r²SCAN run on GeSb4S4 (P-3m1), wavelength: 633, thickness: 10 finished: 633 nm reflectivity = 55 %, quasi-static Q_LSPR (−ε1/ε2) at 633 nm = 0.00, lightness index L* = 79, CIELAB red–green component = 1, b* component in CIE L*a*b* color space = -2, chroma C* = 2
r²SCAN run on 1T-PtSe2 (P-3m1), wavelength: 633, thickness: 10 finished: 633 nm reflectivity = 48 %, quasi-static Q_LSPR (−ε1/ε2) at 633 nm = 0.00, lightness index L* = 74, CIELAB red–green component = 2, b* component in CIE L*a*b* color space = -5, chroma C* = 5